Simulation summary

Crystal & Space group & Case & Functional & Remark & Result \\
\hline
BeAl4GeN6 & P21 & N vacancy & the study of a defect in HSE06 (with r²SCAN's lattice and size correction) & - & defect's donor level by HSE06, below the conduction-band bottom 1.80 eV; defect's acceptor level by HSE06, above the valence-band top 3.95 eV; defect's deepest level by HSE06, from the nearer band edge 1.80 eV \\
ScYOSe$_2$ & Pnma, #62 & vacancy on the selenium sublattice & the study of a defect in HSE06 (on r²SCAN's structures) & - & defect's donor level by HSE06, below the conduction-band bottom 0.17 eV; distance of the anion vacancy's deepest level from a band edge, by HSE06 0.74 eV \\
Al$_4$In$_4$SbAs$_7$ & P2, #3 & hydrogen interstitial & the study of a defect in HSE06 (with r²SCAN+rVV10's lattice and size correction) & - & defect's donor level by HSE06, below the conduction-band bottom 0.54 eV; defect's acceptor level by HSE06, above the valence-band top 0.85 eV; defect's deepest level by HSE06, from the nearer band edge 0.54 eV; formation energy of interstitial H⁺ at the valence-band top, from H2 gas, by HSE06 1.08 eV \\
BeRb$_2$SiO$_4$ & F$\bar{4}$3m, #216 & aluminum-on-beryllium substitution & the study of a defect in HSE06 (on r²SCAN's structures) & - & defect's donor level by HSE06, below the conduction-band bottom 0.45 eV; defect's acceptor level by HSE06, above the valence-band top 6.15 eV; defect's deepest level by HSE06, from the nearer band edge 0.45 eV \\
Ti$_3$GaNdPb$_2$SrO$_{12}$ & P1, #1 & aluminum-on-titanium substitution & the study of a defect in HSE06 (on r²SCAN's structures) & 4f levels left out & defect's donor level by HSE06, below the conduction-band bottom 3.40 eV; defect's acceptor level by HSE06, above the valence-band top 0.42 eV; defect's deepest level by HSE06, from the nearer band edge 0.42 eV \\
GaAlSe3 & C2/m & Se vacancy & the study of a defect in HSE06 (with r²SCAN+rVV10's lattice and size correction) & - & defect's donor level by HSE06, below the conduction-band bottom 1.41 eV; defect's acceptor level by HSE06, above the valence-band top 2.31 eV; defect's deepest level by HSE06, from the nearer band edge 1.07 eV \\
HgCuSeBr & Pmma, #51 & hydrogen interstitial & the study of a defect in HSE06 (with r²SCAN's lattice and size correction) & - & defect's donor level by HSE06, below the conduction-band bottom 0.72 eV; defect's acceptor level by HSE06, above the valence-band top 1.08 eV; defect's deepest level by HSE06, from the nearer band edge 0.72 eV; formation energy of interstitial H⁺ at the valence-band top, from H2 gas, by HSE06 0.78 eV \\
AlGaCu$_2$Te$_4$ & Pmn2$_1$, #31 & hydrogen interstitial & the study of a defect in HSE06 (with r²SCAN+rVV10's lattice and size correction) & - & defect's donor level by HSE06, below the conduction-band bottom 0.93 eV; defect's acceptor level by HSE06, above the valence-band top 0.38 eV; defect's deepest level by HSE06, from the nearer band edge 0.38 eV; formation energy of interstitial H⁺ at the valence-band top, from H2 gas, by HSE06 1.70 eV \\
CuKTe & P6$_3$/mmc, #194 & vacancy on the tellurium sublattice & the study of a defect in HSE06 (on r²SCAN's structures) & - & defect's donor level by HSE06, below the conduction-band bottom 1.58 eV; defect's acceptor level by HSE06, above the valence-band top 1.47 eV; distance of the anion vacancy's deepest level from a band edge, by HSE06 0.19 eV \\
BeCu$_2$GeS$_4$ & I$\bar{4}$2m, #121 & hydrogen interstitial & the study of a defect in HSE06 (in r²SCAN's lattice) & - & defect's donor level by HSE06, below the conduction-band bottom 0.70 eV; defect's acceptor level by HSE06, above the valence-band top 0.93 eV; defect's deepest level by HSE06, from the nearer band edge 0.70 eV; formation energy of interstitial H⁺ at the valence-band top, from H2 gas, by HSE06 1.18 eV \\
GeSeS & P21/c & S vacancy & the study of a defect in HSE06 (with r²SCAN+rVV10's lattice and size correction) & - & defect's donor level by HSE06, below the conduction-band bottom 2.48 eV; distance of the S vacancy's deepest level from a band edge, by HSE06 0.64 eV \\
Ti$_3$Te$_2$O$_{12}$ & P312, #149 & vacancy on the oxygen sublattice & the study of a defect in HSE06 (with r²SCAN's lattice and size correction) & - & defect's donor level by HSE06, below the conduction-band bottom 1.57 eV; distance of the anion vacancy's deepest level from a band edge, by HSE06 1.57 eV \\
Li2Te & Pnma & Sb on Te's site & the study of a defect in HSE06 (on r²SCAN+rVV10's structures) & - & defect's donor level by HSE06, below the conduction-band bottom 2.44 eV; defect's acceptor level by HSE06, above the valence-band top 0.71 eV; defect's deepest level by HSE06, from the nearer band edge 0.71 eV \\
Mo$_3$Nb$_4$Cs$_4$O$_{14}$ & P$\bar{6}$, #174 & hydrogen interstitial & the study of a defect in HSE06 (with r²SCAN's lattice and size correction) & - & defect's donor level by HSE06, below the conduction-band bottom 1.42 eV; defect's acceptor level by HSE06, above the valence-band top 0.29 eV; defect's deepest level by HSE06, from the nearer band edge 0.29 eV; formation energy of interstitial H⁺ at the valence-band top, from H2 gas, by HSE06 2.12 eV \\
Cu$_3$AgI$_4$ & Pmn2$_1$, #31 & hydrogen interstitial & the study of a defect in HSE06 (with r²SCAN's lattice and size correction) & - & defect's donor level by HSE06, below the conduction-band bottom 2.20 eV; defect's acceptor level by HSE06, above the valence-band top 0.83 eV; defect's deepest level by HSE06, from the nearer band edge 0.83 eV; formation energy of interstitial H⁺ at the valence-band top, from H2 gas, by HSE06 1.78 eV \\
LaGaTeO6 & P-31c & O vacancy & the study of a defect in HSE06 (with r²SCAN's lattice and size correction) & - & defect's donor level by HSE06, below the conduction-band bottom 2.93 eV; distance of the anion vacancy's deepest level from a band edge, by HSE06 2.44 eV \\